Task: estimate the GGA-PBEsol result for orthorhombic LiTe₂Yb (Imma, No. 74).
Answer: conduction-band effective mass 0.28 m0

Q: What does rSCAN give for rhombohedral BaCuZn₂ (R3m, No. 160)?
A: The average volume per atom is 24 Å³ per atom.